r2SCAN + Boltzmann transport with a constant mean free path run on Li₂Si (No. 166), r2SCAN structure (remark: this method missed its lab check; so anisotropic that a polycrystal's value can lie far from the mean) finished: nH(295 K) from the magnitude of the mean Hall coefficient = 1.89 ×10²² cm⁻³, 295 K Hall mobility per nm of MFP = 1.43 cm2/V·s
r2SCAN + Boltzmann transport with a constant mean free path run on Pb₅Sc₆ (No. 72), r2SCAN structure, axes c < a < b (remark: this method missed its lab check) finished: nH(295 K) from the magnitude of the mean Hall coefficient = 0.780 ×10²² cm⁻³, 295 K Hall mobility per nm of MFP = 1.89 cm2/V·s
r2SCAN with spin–orbit coupling + Boltzmann transport with a constant mean free path run on Al₃Si₂Y₂ (No. 12), r2SCAN structure, axes b < c < a (remark: the same calculation in r2SCAN missed its lab check) finished: nH(295 K) from the magnitude of the mean Hall coefficient = 1.28 ×10²² cm⁻³, 295 K Hall mobility per nm of MFP = 2.50 cm2/V·s
LAK + Boltzmann transport with a constant mean free path run on CaInPd (No. 62), r2SCAN structure, axes b < a < c (remark: the same calculation in r2SCAN missed its lab check; so anisotropic that a polycrystal's value can lie far from the mean) finished: nH(295 K) from the magnitude of the mean Hall coefficient = 3.07 ×10²² cm⁻³, 295 K Hall mobility per nm of MFP = 1.19 cm2/V·s
HSE06 + Boltzmann transport with a constant mean free path run on Pt5TlP (P4/mmm), r2SCAN structure (remark: the same calculation in r2SCAN missed its lab check) finished: nH(295 K) from the magnitude of the mean Hall coefficient = 0.804 ×10²² cm⁻³, 295 K Hall mobility per nm of MFP = 2.57 cm2/V·s
PBEsol + Boltzmann transport with a constant mean free path run on PdScSn (No. 190), r2SCAN structure (remark: the same calculation in r2SCAN missed its lab check; so anisotropic that a polycrystal's value can lie far from the mean) finished: nH(295 K) from the magnitude of the mean Hall coefficient = 1.66 ×10²² cm⁻³, 295 K Hall mobility per nm of MFP = 0.941 cm2/V·s
r2SCAN with spin–orbit coupling + Boltzmann transport with a constant mean free path run on Hf₃Ni₂Si₃ (No. 63), r2SCAN structure, axes a < b < c (remark: the same calculation in r2SCAN missed its lab check) finished: nH(295 K) from the magnitude of the mean Hall coefficient = 2.80 ×10²² cm⁻³, 295 K Hall mobility per nm of MFP = 1.18 cm2/V·s
PBEsol + Boltzmann transport with a constant mean free path run on YCoGe2 (Cmcm), r2SCAN structure, axes c < a < b (remark: the same calculation in r2SCAN missed its lab check; so anisotropic that a polycrystal's value can lie far from the mean) finished: nH(295 K) from the magnitude of the mean Hall coefficient = 3.57 ×10²² cm⁻³, 295 K Hall mobility per nm of MFP = 1.30 cm2/V·s
PBEsol + Boltzmann transport with a constant mean free path run on BaP₄Pd₂ (No. 139), r2SCAN structure (remark: the same calculation in r2SCAN missed its lab check) finished: nH(295 K) from the magnitude of the mean Hall coefficient = 0.630 ×10²² cm⁻³, 295 K Hall mobility per nm of MFP = 3.40 cm2/V·s
r2SCAN + Boltzmann transport with a constant mean free path run on BaPdSi₃ (No. 107), r2SCAN structure (remark: this method missed its lab check; the bands' parts of the mean Hall coefficient nearly cancel, so unequal scattering could change even its sign) finished: nH(295 K) from the magnitude of the mean Hall coefficient = 15.0 ×10²² cm⁻³, 295 K Hall mobility per nm of MFP = 0.270 cm2/V·s
LAK + Boltzmann transport with a constant mean free path run on C14 Laves phase BaNa₂, r2SCAN structure (remark: the same calculation in r2SCAN missed its lab check; a lower, magnetic state may exist) finished: nH(295 K) from the magnitude of the mean Hall coefficient = 0.707 ×10²² cm⁻³, 295 K Hall mobility per nm of MFP = 2.34 cm2/V·s
r2SCAN with spin–orbit coupling + Boltzmann transport with a constant mean free path run on CuGaHf (No. 194), r2SCAN structure (remark: the same calculation in r2SCAN missed its lab check; the lattice has imaginary phonons at 295 K in one or more functionals) finished: nH(295 K) from the magnitude of the mean Hall coefficient = 2.87 ×10²² cm⁻³, 295 K Hall mobility per nm of MFP = 2.03 cm2/V·s
PBEsol + Boltzmann transport with a constant mean free path run on YRhIn (P-62m), r2SCAN structure (remark: the same calculation in r2SCAN missed its lab check; so anisotropic that a polycrystal's value can lie far from the mean) finished: nH(295 K) from the magnitude of the mean Hall coefficient = 3.14 ×10²² cm⁻³, 295 K Hall mobility per nm of MFP = 1.11 cm2/V·s
HSE06 + Boltzmann transport with a constant mean free path run on ThCr2Si2-type As₂Rh₂Sr, r2SCAN structure (remark: the same calculation in r2SCAN missed its lab check; the mean Hall coefficient's sign depends on the scattering that is assumed) finished: nH(295 K) from the magnitude of the mean Hall coefficient = 7.96 ×10²² cm⁻³, 295 K Hall mobility per nm of MFP = 0.470 cm2/V·s
HSE06 + Boltzmann transport with a constant mean free path run on Ge₄Hf₃Ni₄ (No. 71), r2SCAN structure, axes a < b < c (remark: the same calculation in r2SCAN missed its lab check; so anisotropic that a polycrystal's value can lie far from the mean) finished: nH(295 K) from the magnitude of the mean Hall coefficient = 0.813 ×10²² cm⁻³, 295 K Hall mobility per nm of MFP = 2.22 cm2/V·s
r2SCAN + Boltzmann transport with a constant mean free path run on rutile-type O₂Os, r2SCAN structure (remark: this method missed its lab check) finished: nH(295 K) from the magnitude of the mean Hall coefficient = 1.50 ×10²² cm⁻³, 295 K Hall mobility per nm of MFP = 2.49 cm2/V·s